compound	symmetry	case	method	remark	result
trigonal Ag$_{9}$In$_{2}$Sn	#164	Hg$_{\mathrm{In}}$, Hg doping level: 25%	SCAN	-	average DOS within approximately ±0.4 eV of the Fermi level 0.284 states/eV per atom
orthorhombic ordered Ta$_{0.25}$Nb$_{0.75}$N	#44	Bi$_{\mathrm{Nb}}$ (site 2 of 2), Bi doping level: 16.7%	LAK	doubtful: the average over energy may be far from the value at the Fermi level itself, and can even change the other way	average DOS within approximately ±0.4 eV of the Fermi level 0.201 states/eV per atom
ZrNb3Si2C6	P3m1	-	rSCAN	-	average DOS within approximately ±0.4 eV of the Fermi level 0.259 states/eV per atom
orthorhombic CrN$_{5}$W$_{4}$	#38	O$_{\mathrm{N}}$ (site 3 of 5), O doping level: 10%	PBE	-	average DOS within approximately ±0.4 eV of the Fermi level 0.568 states/eV per atom; spin polarization near the Fermi level 19.90 %; net spin magnetisation per cell 4.196 μB; largest on-site spin moment 2.031 μB
tetragonal CN$_{4}$Ti$_{5}$	#87	Mn$_{\mathrm{Ti}}$ (next to 2 C and 4 N), Mn doping level: 6.67%	PBE	-	average DOS within approximately ±0.4 eV of the Fermi level 0.445 states/eV per atom; spin polarization near the Fermi level 5.35 %; net spin magnetisation per cell 2.184 μB; largest on-site spin moment 2.222 μB
cubic Laves phase Co$_{2}$Zr	-	-	r2SCAN	-	average DOS within approximately ±0.4 eV of the Fermi level 1.192 states/eV per atom
MgSi2	R-3m	neutral O interstitial, 48-atom cell	LAK	-	average DOS within approximately ±0.4 eV of the Fermi level 0.172 states/eV per atom
hexagonal LiSnSr	#194	In$_{\mathrm{Sn}}$, In doping level: 25%	LDA+SOC	-	average DOS within approximately ±0.4 eV of the Fermi level 0.303 states/eV per atom